Simulation summary

Within G0W0 with the Wannier-Mott model (from r²SCAN), tetragonal In<sub>2</sub>MgGeN<sub>4</sub> (#121) (remark: with the binding by the Wannier-Mott model) is found to have a calculated E<sub>g</sub>^opt (G0W0+BSE) of 2.07 eV and a lowest G₀W₀-BSE excitation energy at Q = 0 of 2.07 eV.

Within r²SCAN, with independent particles, tetragonal Rh<sub>5</sub>Mg<sub>6</sub> (#139) is found to have a k (film, λ = 193 nm) of 1.41 and a film n at 193 nm of 1.01.

Within r²SCAN+rVV10, the (100) surface of monoclinic HgCu<sub>2</sub>GeTe<sub>3</sub>S (#8) is found to have a specific surface energy of 0.48 J/m2.

orthorhombic Sc<sub>3</sub>As<sub>2</sub>Se (#71) was studied in r2SCAN, where its net magnetization equals 0.00 Bohr magnetons per atom.

Within HSE06+D3, rhombohedral ZnCd<sub>4</sub>Se<sub>5</sub> (#160) is found to have a net magnetization of 0.00 Bohr magnetons per atom.

Within r2SCAN, YCo2Si2 (I4/mmm) is found to have a mass per unit volume of 6.04 g/cm^3, an E<sub>hull</sub> (compound itself excluded from the hull) of -95 meV atom⁻¹ and a DOS at E<sub>F</sub> of 0.44 per eV per atom.

Au3TiTe4 (P-43m) was studied in Eliashberg theory (on r²SCAN's linear response, with PBEsol's spin-orbit correction), where its λ⟨ω²⟩ (r2SCAN, with any SOC correction) equals 93 meV² and its logarithmic average phonon frequency ω<sub>log</sub> in r2SCAN, including any spin-orbit correction equals 6.3 meV.

HoFe2Si2 (I4/mmm) was studied in r2SCAN, where its ΔE<sub>f</sub> equals -0.59 eV per atom.